First-principles data

Compound	Symmetry	Functional	Cell volume per atom [Å3/atom]
ZnGeO2	Pc	r²SCAN	14.5
LiCrBO4H	Cc	r2SCAN+U	7.5
ZnAg3O2	P31m	r²SCAN	14.2
CoLaSr2O5	Fmmm	r2SCAN+U	14.7
Zn4CO	P1	r²SCAN	13.3
Ir2BiO7	P2/c	r2SCAN+rVV10	11.4
AlMn4NbTi2	P4/mmm	r²SCAN	14.1
Ca4O3	P-3m1	r²SCAN	16.9